| Formula | Case | Method | Remark | Result |
|---|---|---|---|---|
| substitutional N at the O site in low-density amorphous InGaZnO4 (ρ = 5.53 g/cm³) | at an O site originally bonded to Ga at 1.90 Å, In at 2.25 Å, In at 2.25 Å, In at 2.32 Å, Fermi level at the conduction band minimum, against ½N2 and ½O2 | HSE06 | a learned potential made the glass; not checked against measurements, and a related check on crystals missed; a single hole may be bound too weakly; one site in one model | energy of formation for charge state 0 4.85 eV |
| Al(dmap)(CH3) adsorbed on Cu(111) | dmap: 1-dimethylamino-2-propoxide | r²SCAN+rVV10//rev-vdW-DF2 | the same calculation in rev-vdW-DF2 missed its lab check | formation energy (reference states: Al(s), CH4(g), H2O(g), NH3(g), H2(g)) 2.75 eV |
| AlH(Me-amd) adsorbed on Al-terminated RuAl(100) | Me-amd: N,N'-dimethylacetamidinate | RPBE//rev-vdW-DF2 | the same calculation in rev-vdW-DF2 missed its lab check; some starts fell apart, so it may be short-lived | E_f (vs. Al(s), CH4(g), NH3(g), H2(g)) 4.48 eV |
| interstitial N2 in amorphous InGaZnO_x (In:Ga:Zn = 1:4:1) | mean over sites beside voids, Fermi level at the conduction band minimum, against N2 gas | HSE06 (relaxed in HSE06) | a learned potential made the glass; not checked against measurements; without dispersion | energy of formation for charge state 0 1.45 eV |
| surface-bound PF on silicon-terminated tetragonal MoSi2(112) | - | RPBE//rev-vdW-DF2 | the same calculation in rev-vdW-DF2 missed its lab check | formation energy referenced to gas-phase HF, PH3 and H2 -0.52 eV |
| SiHI2 on the Si-terminated (10-12) surface of TaSi2 | - | optB88-vdW//rev-vdW-DF2 | the same calculation in rev-vdW-DF2 missed its lab check; some starts fell apart, so it may be short-lived | formation energy referenced to gas-phase HI, SiH4 and H2 -2.59 eV |
| SiCH3 adsorbed on the Co (0001) facet | - | optB88-vdW//rev-vdW-DF2 | the same calculation in rev-vdW-DF2 missed its lab check | formation energy referenced to gas-phase CH4, SiH4 and H2 -0.83 eV |
| an O vacancy near the interface of amorphous HfO2 on amorphous Al2O3 | 5.2 Å into the amorphous HfO2 from interface 2, at a site bonded to 4 Hf, Fermi level at the VBM of amorphous HfO2, against O2 molecules | HSE06 | one site in one model; a lower structure may be missing; not checked against measurements | formation energy for a defect charge of +2 -1.28 eV |
| dmap adsorbed on Ni-terminated δ-Ni2Si(100) (axes b < a < c) | dmap: 1-dimethylamino-2-propoxide | r²SCAN+rVV10//rev-vdW-DF2 | the same calculation in rev-vdW-DF2 missed its lab check | formation energy relative to CH4(g), H2O(g), NH3(g) and H2(g) 2.89 eV |
| chlorine incorporated in place of oxygen in an amorphous oxide of In, Ga and Zn in the atomic ratio 1:1:4 | at an O site originally bonded to Zn at 1.91 Å, Zn at 1.92 Å, In at 2.08 Å, Fermi level at the conduction band minimum, against ½Cl2 and ½O2 | HISS | a learned potential made the glass; not checked against measurements; one site in one model; includes a lasting rearrangement of the glass | energy of formation for charge state -1 2.07 eV |
| Al(CH3)Cp adsorbed on Al-terminated θ-CuAl2(001) | - | optB88-vdW//rev-vdW-DF2 | the same calculation in rev-vdW-DF2 missed its lab check; a bond is so stretched that an adsorbate may be little more than its pieces | formation energy E_f with respect to solid aluminum and gaseous CH4 and H2 5.36 eV |
| CCHC(O)CCHC adsorbed on the Mo (110) facet | - | r²SCAN+rVV10//rev-vdW-DF2 | the same calculation in rev-vdW-DF2 missed its lab check | formation energy referenced to gas-phase CH4, H2O and H2 5.93 eV |